Calculated properties

PET-MAD-S 1.6 (machine-learned potential) predicts that CdPb₂S₃ [Immm] ((001) plane strained biaxially by +1.5%) has a lowest optical phonon at the zone centre (negative if imaginary) of -49.29 cm⁻¹.